Computed values

r²SCAN predicts that Hg 4f in zinc-blende HgTe (reference: mercury, in space group 166) has a core-level binding energy referenced to the Fermi level of 99.85 eV, a XPS binding energy shift of -0.05 eV, an initial-state component of the XPS chemical shift of -0.26 eV and a final-state contribution to the core-level shift of 0.22 eV.